Calculated properties

| Compound | Space group | System | Method | Result |
|---|---|---|---|---|
| AlBP2 | P-4m2 | (001) in-plane biaxial strain of +1% | HSE | computed smallest direct gap 1.565 eV |
| Ag2HgCl2Br2 | C2 | - | PBEsol+D3 | computed smallest direct gap 1.109 eV |
| Rb6Au4BrCl | I4/mmm | - | evGW@r2SCAN | computed smallest direct gap 2.775 eV |
| kesterite Ag2ZnSnTe4 | - | - | HSEsol | computed smallest direct gap 0.881 eV; hole mass (harmonic mean over directions) 0.177 m_e |